| crystal | space group | theory | λ<sub>dip</sub> (reflectance) [nm] | reflectance at the dip minimum [%] |
|---|---|---|---|---|
| MgPt9Ga2 | P4/mmm | r2SCAN | 690 | 54 |
| cubic Laves phase ytterbium dialuminide | - | r2SCAN | 580 | 53 |
| Zr<sub>2</sub>MnIr | P4/mmm | r2SCAN | 400 | 43 |
| Ti<sub>2</sub>GaN MAX phase | - | r2SCAN | 650 | 51 |
| Cs<sub>3</sub>Ag<sub>2</sub>BaBr<sub>9</sub> | P-3m1 | r2SCAN+rVV10 | 530 | 1 |
| TiNi3Al2 | P4/mmm | r2SCAN | 630 | 36 |
| BaCaGa4 | Immm | r2SCAN | 530 | 30 |
| CaLa<sub>2</sub>Pt<sub>4</sub>Ge<sub>3</sub> | P-4m2 | r2SCAN | 400 | 37 |